First-principles data

TASK predicts that SrBaO4 in No. 12 (remark: doubtful) has a hole effective mass (harmonic mean over directions) of 2.708 m₀.

HSE06 hybrid DFT gives InKP2S7 in No. 5 (pressurized to 1 GPa) (remark: doubtful) a hole effective mass (harmonic mean over directions) of 1.221 m₀.

MS-B86bl gives GaB5N4P2 in P-6m2 a hole effective mass (harmonic mean over directions) of 0.509 m₀.

PBEsol+D3(BJ) gives C6Al2Cl10N2S4 in No. 2 (pressurized to 2 GPa) a hole effective mass (harmonic mean over directions) of 3.116 m₀.